DFT results

| Compound | Symmetry | System | Functional | Remark | Result |
|---|---|---|---|---|---|
| NbWS4 | R-3m | 1 + 1 superlattice | mTASK | - | density of states within about 0.4 eV of the Fermi energy 0.387 states/eV per atom |
| C2 N2 Nb1 V1 Zr2 | No. 10 | 2:2 superlattice | DFT (PBEsol) | - | formation energy -1.06 eV atom⁻¹ |
| Co4 Hf1 Pt1 | No. 216 | - | DFT (PBEsol) | - | magnetic moment 0.91 μ_B/atom |
| Hg1 Se2 Sn1 | - | nanosheet, bilayer, parallel stacking, Se over Se | r2SCAN+rVV10 | doubtful | E_vac − E_VBM 4.35 eV |
| LaAlTeSe | Pm | 1 + 1 superlattice | PET-OMAD-S (machine-learned potential) | - | average volume per atom 26.7 A^3/atom |
| Cr1 Mn1 Ti4 | No. 65 | 1:1 superlattice | TPSS | - | density of states within about 0.4 eV of the Fermi energy 1.505 states/eV per atom |
| Hf1 Te8 Ti2 Zr1 | No. 11 | 2:2 superlattice | rev-vdW-DF2 | doubtful: the k-mesh, or the interpolation on it, may be too coarse | density of states within about 0.4 eV of the Fermi energy 0.460 states/eV per atom |
| Ga1 In1 Se2 | - | nanosheet | HSE06+D3(BJ) | doubtful | E_vac − E_VBM 6.30 eV |